DFT results

With HSE06, we obtain for the (100) facet of spinel MgRh$_{2}$O$_{4}$ (outermost layer a half-occupied layer of Mg, subsurface 2 O, from the bulk band edges) an ionization potential of 5.33 eV.
Calculations on the (001) facet of La2 Te1 [I4/mmm, #139] (outermost layer La, subsurface Te) with r2SCAN+rVV10 yield an outer atoms move out from slab middle (La) of -0.33 Å.
Calculations on the cesium self-interstitial in Cs1 Na1 Te1 [P4/nmm, #129] (in the growth that favours it most) with r2SCAN+rVV10 with HSE06 band edges yield a formation energy with Fermi level in mid gap of 0.34 eV.
With r2SCAN on a learned potential's paths, we obtain for Al migration by the interstitial mechanism in TiMoAl6 [P4/mmm] (path: the easiest that leads in all three directions) a migration barrier in all three directions of 1.55 eV.
With r2SCAN, we obtain for the (100) facet of B1 Ca3 N3 [P4/mmm, #123] (outermost layer a half-occupied layer of Ca$_{2}$N, subsurface CaBN$_{2}$) (remark: The ionisation energy lies outside the usual range, so it may be wrong) an outer atoms move out from slab middle (Ca) of -0.19 Å and an outer atoms move out from slab middle (N) of -0.28 Å.
With r2SCAN with HSE06 band edges, we obtain for Fe on Sc's site in Ba3Sc4O9 [R-3m] (site 6c at 0 0 0.28) (remark: further charges may be stable) a zero phonon line (hole capture at charge -1) of 3.42 eV, a relaxation energy (hole capture at charge -1) of 0.83 eV, a mean phonon energy (hole capture at charge -1) of 69 meV, a lower bound on the Huang Rhys factor (hole capture at charge -1) of 12.0, a classical barrier to nonradiative capture (hole capture at charge -1) of 2.01 eV and an emission peak if radiative (hole capture at charge -1) of 2.58 eV.
Calculations on the (010) facet of ordered GeTe$_{0.8}$S$_{0.2}$ [Imm2, #44] (outermost layer GeTe, subsurface Te) with r2SCAN+rVV10 yield an outer atoms move out from slab middle (Te) of 0.08 Å and an outer atoms move out from slab middle (Ge) of -0.12 Å.
Calculations on a missing arsenic atom in Al1 As3 In2 [I$\bar{4}$m2, #119] (site 2c at 0 0.5 0.25) with r2SCAN+rVV10 with HSE06 band edges (remark: further charges may be stable) yield a transition level above valence band (+1/-1) of 0.57 eV and a transition level below conduction band (+1/-1) of 0.55 eV.
With HSE06, we obtain for magnesium on the copper site in Cu2 S3 Si1 [Cmc2$_{1}$, #36] a transition level above valence band (+1/-1) of 1.67 eV and a transition level below conduction band (+1/-1) of 0.79 eV.
Calculations on the (10$\bar{1}$1) facet of Fe3 Ge2 V2 [R3m, #160] (outermost layer Ge, subsurface Fe, V, Fe, Ge and Fe, from the bulk band edges) with r2SCAN yield an electron affinity of 4.25 eV.
With r2SCAN, we obtain for the (011) facet of Mo5 Ta3 [Immm, #71] (outermost layer a half-occupied layer of Ta, subsurface Mo, Mo, Ta, Mo and Ta) an outer atoms move out from slab middle (Ta) of -0.21 Å.
Calculations on the hydrogen interstitial in As3 Be2 Ge2 P1 [C2, #5] with HSE06 yield a transition level above valence band (+1/-1) of 0.99 eV and a transition level below conduction band (+1/-1) of 0.33 eV.
With r2SCAN, we obtain for a dilute Cu impurity in dicobalt nitride (Co$_{2}$N) [Pnnm, #58] (remark: it replaces Co; with a chemical potential of 0.0 eV for the replaced atom) a heat of solution from its element of 0.52 eV.
Calculations on the hydrogen interstitial in As3 Ge2 P1 Zn2 [C2, #5] with r2SCAN with HSE06 band edges yield a transition level above valence band (+1/-1) of 0.90 eV and a transition level below conduction band (+1/-1) of 0.45 eV.
Calculations on the (100) surface of Sr2YRh4Sn3 [P-4m2] (ending in SrYRh2Sn over SrRh2Sn2) with r2SCAN yield a work function of 3.34 eV.
With r2SCAN, we obtain for the (0001) facet of Co4 Ga1 Mn2 Si1 [R$\bar{3}$m, #166] (outermost layer Ga, subsurface Co) a work function of 4.68 eV.
With r2SCAN+rVV10 with HSE06 band edges, we obtain for Ge vacancy in Ba2Ge2Te5 [Pna21] (site 4a at 0.06 0.52 0.36) (remark: further charges may be stable) a transition level above valence band (+2/0) of 0.43 eV, a transition level below conduction band (+2/0) of 0.92 eV, a transition level above valence band (0/-1) of 1.02 eV, a transition level below conduction band (0/-1) of 0.33 eV, a transition level above valence band (-1/-2) of 1.04 eV and a transition level below conduction band (-1/-2) of 0.31 eV.
Calculations on magnesium on the gallium site in Ba1 Ga1 H1 Sn1 [P3m1, #156] with r2SCAN with HSE06 band edges yield a transition level above valence band (0/-1) of 0.01 eV and a transition level below conduction band (0/-1) of 0.81 eV.
With r2SCAN with HSE06 band edges, we obtain for a missing gallium atom in Ga5 O12 Sc3 [Ia$\bar{3}$d, #230] (site 24d at 0.38 0 0.25, in the growth that favours it most) a formation energy with Fermi level at valence band top (charge -3) of 10.65 eV.
Calculations on the (10$\bar{1}$) facet of Ni4 P4 Ti3 [Pm, #6] (outermost layer TiP, subsurface Ti) with r2SCAN yield a work function of 3.82 eV.
With r2SCAN+rVV10 with HSE06 band edges, we obtain for nitrogen on the arsenic site in As4 Si2 Sr3 [C2/c, #15] (site 8f at 0.25 0.2 0.28, in the growth that favours it most) a formation energy with Fermi level at valence band top (charge 0) of 1.82 eV.
Calculations on the (001) facet of kravtsovite (PdAg$_{2}$S) (outermost layer a half-occupied layer of Pd, subsurface Ag$_{2}$S) with r2SCAN yield a tensile surface stress averaged over directions of 1.1 N/m.
Calculations on Zn on Ca's site in CaZnF4 [I41/a] with HSE06 yield a transition level above valence band (+1/0) of 0.72 eV and a transition level below conduction band (+1/0) of 7.03 eV.
With r2SCAN, we obtain for the (103) facet of B4 Co4 N3 Y3 [I4/mmm, #139] (outermost layer Y, subsurface Co) a work function of 3.45 eV.
With r2SCAN+rVV10, we obtain for Br2 F1 Ru1 [Immm, #71] a formation energy of -0.86 eV per atom.
Calculations on a random mixed crystal of Sc$_{0.25}$Y$_{0.75}$Ni$_{4}$As$_{2}$ [P4$_{2}$/mnm, #136] with r2SCAN yield a formation energy of -0.64 eV per atom.
Calculations on the (121) surface of BeCdSn2As4 [I-4] (ending in half a plane of As over Sn, from the bulk band edges) with r2SCAN+rVV10 yield an electron affinity of 4.28 eV.
Calculations on a neutral missing germanium atom in Ge1 In4 Sb2 Te1 [I$\bar{4}$2m, #121] (Ge-rich) with r2SCAN+rVV10 yield a formation energy of 1.92 eV.
Calculations on arsenic on the silicon site in B12 Mg1 Si2 [Pnma, #62] (site 4c at 0.42 0.25 0.1) with r2SCAN with HSE06 band edges yield a transition level above valence band (+1/0) of 2.55 eV and a transition level below conduction band (+1/0) of 0.09 eV.
With r2SCAN with HSE06 band edges, we obtain for beryllium on the boron site in gamma-bismuth triborate [P2$_{1}$/c, #14] (site 4e at 0.32 0.66 0.79) (remark: further charges may be stable) a unpaired electrons (charge 0) of 1 and a unpaired electrons (charge -1) of 0.00.
With HSE06, we obtain for S vacancy in Ba2Cu2Cd2S5 [C2/m] (site 2a at 0 0 0) (remark: further charges may be stable) a transition level above valence band (+2/0) of 1.05 eV and a transition level below conduction band (+2/0) of 1.14 eV.
Calculations on the (0001) facet of 1T-tantalum diselenide (outermost layer Se, subsurface Ta) with r2SCAN+rVV10 yield a surface energy of 0.20 J/m².